Computed values

Task: estimate the HSE06-D3(BJ)//r²SCAN+rVV10 result for the reaction Ga* + 3 F* + Sn(acac)2(g) → Ga vacancy + GaF2(acac)(g) + SnF(acac)(g) at a top Ga atom (originally bonded to 6 F) on hexacoordinate site on the (01-12) face of GaF3 (simulation cell with a 2.01 nm² cross-section parallel to the surface) (remark: r2SCAN+rVV10 missed its lab check on which materials etch).
Answer: overall reaction energy per atom removed 2.81 eV

Q: What does HSE06-D3(BJ)//r²SCAN+rVV10 give for the reaction Zr* + 4 F* + 2 NH3(g) → Zr vacancy + ZrF2(NH2)2(g) + 2 HF(g) at a top Zr atom (originally bonded to 6 F) on β-ZrF4(100) surface (simulation cell with a 1.54 nm² cross-section parallel to the surface) (remark: r2SCAN+rVV10 missed its lab check on which materials etch)?
A: The overall reaction energy per atom removed is 5.49 eV.

Task: estimate the rev-vdW-DF2//r²SCAN+rVV10 result for the reaction Ni* + 2 Cl* + 2 Htfac(g) → Ni vacancy + Ni(tfac)2(g) + 2 HCl(g) (tfac = trifluoroacetylacetonate) at a top Ni atom (originally bonded to 5 Cl) on (10-14)-oriented NiCl2 surface (simulation cell with a 1.44 nm² cross-section parallel to the surface) (remark: r2SCAN+rVV10 missed its lab check on which materials etch; another spin state is close in energy).
Answer: overall reaction energy per atom removed 1.82 eV

Q: What does ωB97M-V//r²SCAN+rVV10 give for the reaction Hf* + 4 F* + pyridine(g) → Hf vacancy + HfF4(py)(g) (py = pyridine) at a top Hf atom (originally bonded to 6 F) on HfF4 (amorphous) (simulation cell with a 1.39 nm² cross-section parallel to the surface) (remark: not checked against measurements; one site of one small amorphous model)?
A: The overall reaction energy per atom removed is 1.87 eV.

Task: estimate the RPBE//r²SCAN+rVV10 result for the reaction Hf* + 4 F* + 3 Al(CH3)3(g) → Hf vacancy + HfF(CH3)3(g) + 3 AlF(CH3)2(g) at a top Hf atom (originally bonded to 5 F and 1 O) on am-HfO2 with 6.7 F per nm² of surface (simulation cell with a 1.19 nm² cross-section parallel to the surface) (remark: r2SCAN+rVV10 missed its lab check on which materials etch; one patch of a glass that a learned potential made; the surface is metastable, as it has a lower form).
Answer: overall reaction energy per atom removed 2.35 eV

Q: What does HSE06-D3(BJ)//r²SCAN+rVV10 give for the reaction Ga* + 3 F* + 2 C2H6(g) → Ga vacancy + GaF(C2H5)2(g) + 2 HF(g) at a top Ga atom (originally bonded to 3 F and 2 O) on fluorinated β-Ga2O3(010), θ(F) = 11.6 nm⁻² (simulation cell with a 1.37 nm² cross-section parallel to the surface) (remark: r2SCAN+rVV10 missed its lab check on which materials etch; the surface is metastable, as it has a lower form)?
A: The overall reaction energy per atom removed is 5.90 eV.

Q: What does ωB97M-V//r²SCAN+rVV10 give for the reaction La* + 3 F* + 3 Zn(C2H5)2(g) → La vacancy + La(C2H5)3(g) + 3 ZnF(C2H5)(g) at a top La atom (originally bonded to 9 F) on (0001)-oriented LaF3 surface (simulation cell with a 1.33 nm² cross-section parallel to the surface) (remark: r2SCAN+rVV10 missed its lab check on which materials etch)?
A: The overall reaction energy per atom removed is 11.08 eV.

Task: estimate the ωB97M-V//r²SCAN+rVV10 result for the reaction Zn* + 2 F* + 2 PEt3(g) → Zn vacancy + ZnF2(PEt3)2(g) at a top Zn atom (originally bonded to 4 F and 1 O) on (10-10) surface of fluorinated wurtzite-type ZnO, 11.9 F atoms/nm² (simulation cell with a 1.34 nm² cross-section parallel to the surface) (remark: not checked against measurements; the surface is metastable, as it has a lower form).
Answer: overall reaction energy per atom removed 0.53 eV

Q: What does r²SCAN+rVV10 give for the reaction Sc* + 3 F* + HCl(g) → Sc vacancy + ScF2Cl(g) + HF(g) at a top Sc atom (originally bonded to 5 F) on fivefold-coordinated site on ScF3(100) (simulation cell with a 1.62 nm² cross-section parallel to the surface) (remark: this method missed its lab check on which materials etch; the vacancy's form may be peculiar to r2SCAN+rVV10)?
A: The overall reaction energy per atom removed is 5.51 eV.

Task: estimate the r²SCAN+rVV10 result for the etch reaction MgCl2(s) + 2 CF3COOH(g) → Mg(CF3COO)2(g) + 2 HCl(g) of MgCl2 (bulk) (R-3m).
Answer: overall reaction energy per atom removed 2.18 eV

Q: What does HSE06-D3(BJ)//r²SCAN+rVV10 give for the etch reaction SnF4(s) + HI(g) → SnF3I(g) + HF(g) of SnF4 (bulk) (I4/mmm) (remark: only r2SCAN+rVV10 has a lab check's verdict)?
A: The overall reaction energy per atom removed is 0.88 eV.

Task: estimate the r²SCAN+rVV10 result for the reaction Pd* + 2 Cl* + TMEDA(g) → Pd vacancy + PdCl2(TMEDA)(g) (TMEDA = tetramethylethylenediamine) at a top Pd atom (originally bonded to 4 Cl) on α-PdCl2(110) (simulation cell with a 1.55 nm² cross-section parallel to the surface) (remark: not checked against measurements).
Answer: overall reaction energy per atom removed 1.83 eV

Task: estimate the HSE06-D3(BJ)//r²SCAN+rVV10 result for the reaction Mg* + 2 F* + pyridine(g) → Mg vacancy + MgF2(py)(g) (py = pyridine) at a top Mg atom (originally bonded to 5 F) on (110)-oriented MgF2 surface (simulation cell with a 1.58 nm² cross-section parallel to the surface) (remark: not checked against measurements).
Answer: overall reaction energy per atom removed 4.49 eV

Task: estimate the HSE06-D3(BJ)//r²SCAN+rVV10 result for the reaction Zr* + 4 F* + 4 HCl(g) → Zr vacancy + ZrCl4(g) + 4 HF(g) at a top Zr atom (originally bonded to 6 F) on β-ZrF4(100) surface (simulation cell with a 1.54 nm² cross-section parallel to the surface) (remark: r2SCAN+rVV10 missed its lab check on which materials etch).
Answer: overall reaction energy per atom removed 3.66 eV

Q: What does HSE06-D3(BJ)//r²SCAN+rVV10 give for the reaction Al* + 3 F* + 2 CH3CN(g) → Al vacancy + AlF3(CH3CN)2(g) at a top Al atom (originally bonded to 3 O and 3 F) on fluorinated alpha-Al2O3(0001), 15.3 F/nm² (simulation cell with a 1.37 nm² cross-section parallel to the surface) (remark: not checked against measurements)?
A: The overall reaction energy per atom removed is 2.76 eV.

Q: What does RPBE//r²SCAN+rVV10 give for the reaction Ca* + 2 F* + CH4(g) → Ca vacancy + CaF(CH3)(g) + HF(g) at a top Ca atom (originally bonded to 7 F) on (111)-oriented CaF2 surface (simulation cell with a 1.52 nm² cross-section parallel to the surface) (remark: r2SCAN+rVV10 missed its lab check on which materials etch)?
A: The overall reaction energy per atom removed is 7.40 eV.

Q: What does RPBE//r²SCAN+rVV10 give for the reaction Zn* + 2 F* + HCl(g) → Zn vacancy + ZnFCl(g) + HF(g) at a top Zn atom (originally bonded to 5 F) on (110)-oriented ZnF2 surface (simulation cell with a 1.65 nm² cross-section parallel to the surface) (remark: r2SCAN+rVV10 missed its lab check on which materials etch)?
A: The overall reaction energy per atom removed is 1.20 eV.

Q: What does r²SCAN+rVV10 give for the reaction Al* + 3 F* + 3 Ga(NMe2)3(g) → Al vacancy + Al(NMe2)3(g) + 3 GaF(NMe2)2(g) at a top Al atom (originally bonded to 5 F) on AlF3 (amorphous) (simulation cell with a 1.39 nm² cross-section parallel to the surface) (remark: this method missed its lab check on which materials etch; one site of one small amorphous model)?
A: The overall reaction energy per atom removed is 5.36 eV.

Q: What does RPBE//r²SCAN+rVV10 give for the reaction In* + 3 F* + Sn(acac)2(g) → In vacancy + InF2(acac)(g) + SnF(acac)(g) at a top In atom (originally bonded to 6 F) on (01-12)-oriented InF3 surface (simulation cell with a 1.17 nm² cross-section parallel to the surface) (remark: r2SCAN+rVV10 missed its lab check on which materials etch)?
A: The overall reaction energy per atom removed is 2.14 eV.

Task: estimate the rev-vdW-DF2//r²SCAN+rVV10 result for the etch reaction YF3(s) + 2 H(Me2amd)(g) → YF(Me2amd)2(g) + 2 HF(g) (Me2amd = N,N'-dimethylacetamidinate) of YF3 (bulk) (Pnma) (remark: only r2SCAN+rVV10 has a lab check's verdict).
Answer: overall reaction energy per atom removed 4.59 eV

Task: estimate the RPBE//r²SCAN+rVV10 result for the reaction Y* + 3 H(Me2amd)(g) → Y vacancy holding 3 H + Y(Me2amd)3(g) (Me2amd = N,N'-dimethylacetamidinate) at a top Y atom (originally bonded to 5 O) on bare bixbyite-type Y2O3(111) (simulation cell with a 1.94 nm² cross-section parallel to the surface) (remark: r2SCAN+rVV10 missed its lab check on which materials etch).
Answer: overall reaction energy per atom removed 0.78 eV

Q: What does r²SCAN+rVV10 give for the reaction Zr* + 4 F* + 2 HCOOH(g) → Zr vacancy + ZrF2(HCOO)2(g) + 2 HF(g) at a top Zr atom (originally bonded to already come out onto the surface, 6.4 Å from its site, and has 6 F) on fluorine-terminated m-ZrO2(-111) with a F surface density of 18.0 nm⁻² (for a reconstructed variant of the surface, lateral cell area 1.33 nm²) (remark: this method missed its lab check on which materials etch; the surface has many rebuilt forms, and lower ones may exist; the surface is metastable, as it has a lower form)?
A: The overall reaction energy per atom removed is 2.91 eV.

Task: estimate the rev-vdW-DF2//r²SCAN+rVV10 result for the reaction Co* + 2 Cl* + NMe3(g) → Co vacancy + CoCl2(NMe3)(g) at a top Co atom (originally bonded to 5 Cl) on (10-14)-oriented CoCl2 surface (simulation cell with a 1.49 nm² cross-section parallel to the surface) (remark: not checked against measurements).
Answer: overall reaction energy per atom removed 0.83 eV

Task: estimate the RPBE//r²SCAN+rVV10 result for the reaction Ba* + 2 F* + Sn(acac)2(g) → Ba vacancy + BaF(acac)(g) + SnF(acac)(g) at a top Ba atom (originally bonded to 7 F) on (111)-oriented BaF2 surface (simulation cell with a 1.48 nm² cross-section parallel to the surface) (remark: r2SCAN+rVV10 missed its lab check on which materials etch).
Answer: overall reaction energy per atom removed 3.59 eV